{"compound": "NaLiPdZnO4", "space_group": "P2/m, No. 10", "method": "LDA", "remark": "doubtful: it includes the strain energy of another functional's geometry", "formation energy referenced to the P2/m phases of Na2PdZnO4 and Li2PdZnO4 [meV atom⁻¹]": 52.23}